First-principles data

Bi3Te2S (P-3m1), holes by HSE06 + spin-orbit coupling → highest power factor over relaxation time (300 K) 8.3 ×10¹⁰ W/(m K² s), highest power factor over relaxation time (600 K) 6.6 ×10¹⁰ W/(m K² s), highest power factor over relaxation time (900 K) 4.3 ×10¹⁰ W/(m K² s)
MnFeCo$_2$ (Imm2) by r2SCAN + spin-orbit coupling → magnetic anisotropy constant 0.099 MJ/m³, magnetic anisotropy energy 0.0073 meV per magnetic atom, magnetic anisotropy field 0.10 T, magnetic hardness parameter 0.14, bound on the energy product 190 kJ/m³